First-principles data

Formula & Symmetry & Case & Theory & Remark & Oxygen-17 hyperfine interaction tensor eigenvalue closest to zero [MHz] & Principal component of A(¹⁷O) with the second-largest magnitude [MHz] & Principal component of A(¹⁷O) with the largest absolute value [MHz] & Core correction A$_{1c}$ to the ¹⁷O Fermi-contact hyperfine coupling [MHz] \\
\hline
wurtzite ZnO & - & point defect V$_{Zn}$, charge 0, spin 1, about Cs symmetry, nucleus: O with 3 Zn at 1.89 to 1.90 Å, 3.52 Å from the atom with the most spin & hybrid DFT (HSE06) & - & 0.50 & -0.72 & -7.79 & 2.61 \\
baddeleyite (ZrO$_{2}$) & - & point defect Zr$_{i}$, charge -1, spin 1/2, about C1 symmetry, nucleus: O with 4 Zr at 2.10 to 2.30 Å, 2.21 Å from the atom with the most spin & hybrid DFT (HSE06) & - & -7.59 & -7.91 & -18.8 & 2.25 \\
low quartz (SiO$_{2}$) & - & Mg$_{Si}$–B$_{Si}$ center, charge 0, spin 1/2, about C1 symmetry, nucleus: O with 1 O at 1.33 Å and 1 Si at 1.72 Å, 1.33 Å from the atom with the most spin & hybrid DFT (HSE06) & - & 27.3 & 31.8 & -154 & 48.5 \\
InGaZnO$_{4}$ & P2/m & point defect V$_{Zn}$, Ga and Zn ordered in rows, charge -1, spin 1/2, about Cs symmetry, nucleus: O with 2 Ga at 1.84 Å and 1 Zn at 2.16 Å, 3.06 Å from the atom with the most spin & hybrid DFT (HSE06) & this charge is never the stable one & -0.17 & -0.17 & -15.8 & 4.27 \\
rutile TiO2 & P42/mnm & Al on Ti's site, charge 0, spin 1/2, about C1 symmetry, nucleus: O with 3 Ti at 1.90 to 2.02 Å, 2.77 Å from the atom with the most spin, mean of 2 alike & hybrid DFT (HSE06) & - & -0.76 & -1.02 & -13.1 & 3.29 \\
HfZrO$_{4}$ & Pc & point defect Si$_{Hf}$, polar orthorhombic phase, Hf and Zr in alternate (001) planes, charge +1, spin 1/2, about C1 symmetry, nucleus: O with 2 Hf at 2.08 to 2.16 Å, 1 Zr at 2.21 Å and 1 O at 2.31 Å, 2.31 Å from the atom with the most spin & hybrid DFT (HSE06) & - & -5.29 & -6.22 & -135 & 37.1 \\
corundum (Al$_{2}$O$_{3}$) & - & V$_{O}$–Cl$_{O}$ center, charge 0, spin 1/2, about C1 symmetry, nucleus: O with 3 Al at 1.78 to 1.86 Å, 2.56 Å from the atom with the most spin & hybrid DFT (HSE06) & - & -65.4 & -65.5 & -88.1 & 4.96 \\
monoclinic HfO2 & P21/c & interstitial N, charge +2, spin 1/2, about C1 symmetry, nucleus: O with 1 N at 1.36 Å and 3 Hf at 2.24 to 2.42 Å, 1.36 Å from the atom with the most spin & hybrid DFT (HSE06) & - & 6.28 & 8.73 & -58.1 & 15.5 \\
monoclinic Ga$_{2}$O$_{3}$ & - & point defect Zn$_{Ga}$, charge 0, spin 1/2, on the Ga site with 4 O at a mean 1.84 Å, about Cs symmetry, nucleus: O with 3 Ga at 1.84 to 1.92 Å, 2.78 Å from the atom with the most spin, mean of 2 alike & hybrid DFT (HSE06) & - & 1.25 & 1.32 & -10.6 & 3.00 \\
rutile SnO$_{2}$ & P4$_{2}$/mnm & V$_{O}$–N$_{O}$ center, charge +2, spin 1/2, about C2v symmetry, nucleus: O with 3 Sn at 2.06 to 2.08 Å, 2.99 Å from the atom with the most spin, mean of 4 alike & hybrid DFT (HSE06) & - & 1.11 & 1.38 & -2.76 & 0.72 \\
cubic In$_{2}$O$_{3}$ & - & point defect Co$_{In}$, charge 0, spin 2, on the In site with 6 O at a mean 2.18 Å, about S6 symmetry, nucleus: O with 4 In at 2.14 to 2.21 Å, 4.52 Å from the atom with the most spin, mean of 6 alike & hybrid DFT (HSE06) & - & -0.02 & -0.12 & -0.91 & 0.17 \\
HfSiO$_{4}$ & I4$_{1}$/amd & point defect B$_{Si}$, charge +1, spin 1, about C2v symmetry, nucleus: O with 1 B at 1.41 Å and 2 Hf at 2.17 to 2.28 Å, 2.46 Å from the atom with the most spin, mean of 2 alike & hybrid DFT (HSE06) & a lower, rearranged state exists & 4.20 & -6.77 & -11.9 & 7.45 \\
quartz-type GeO$_{2}$ & - & V$_{O}$–V$_{O}$ center, charge +1, spin 1/2, about C1 symmetry, nucleus: O with 2 Ge at 1.73 to 1.78 Å, 1.78 Å from the atom with the most spin, the higher in isotropic coupling's size of 2 such & hybrid DFT (HSE06) & this charge is never the stable one & -61.6 & -63.8 & -87.6 & 4.04 \\
tetragonal SrTiO$_{3}$ & - & point defect Cu$_{Ti}$, charge -2, spin 1/2, about C1 symmetry, nucleus: O with 1 Ti at 1.82 Å, 1 Cu at 2.06 Å and 4 Sr at 2.56 to 2.91 Å, 2.06 Å from the atom with the most spin & hybrid DFT (HSE06) & some of the distortion may be the host's own & -16.8 & -16.9 & -32.0 & 3.52 \\
beta-Si$_{3}$N$_{4}$ & - & O$_{i}$–C$_{N}$ center, charge 0, spin 1/2, on the N site with 3 Si at a mean 1.74 Å, about Cs symmetry, nucleus: O with 1 C at 1.37 Å, part of the defect and with the most spin & hybrid DFT (HSE06) & - & 64.7 & 66.2 & -260 & 92.2 \\
Si2N2O & Cmc21 & Al on Si's site, charge 0, spin 1/2, about C1 symmetry, nucleus: O with 1 Si at 1.59 Å and 1 Al at 1.69 Å, 2.88 Å from the atom with the most spin & hybrid DFT (HSE06) & - & 2.98 & 3.13 & -5.43 & 2.23 \\